crystal	space group	system	theory	remark	hydrostatic strain-induced shift in formation energy for charge state q = +2 at ΔV/V = -1.5%, with EF at the valence band maximum [meV]	hydrostatic strain-induced shift in formation energy for charge state q = +2 at ΔV/V = +1.5%, with EF at the valence band maximum [meV]	formation energy at -2% (001) biaxial strain relative to the unstrained crystal, charge state +2, Fermi level at the valence band maximum [meV]	formation energy at +2% (001) biaxial strain relative to the unstrained crystal, charge state +2, Fermi level at the valence band maximum [meV]	ΔEf (q = +2, EF = E_VBM) at -1% strain under uniaxial stress along [100] [meV]	ΔEf (q = +2, EF = E_VBM) at +1% strain under uniaxial stress along [100] [meV]
hafnia	Pca2₁	N–Y complex (N_O–Y_Hf), energetically preferred configuration in each charge state	hybrid DFT (HSE06)	not checked against measurements	245	-250	537	-537	52	-56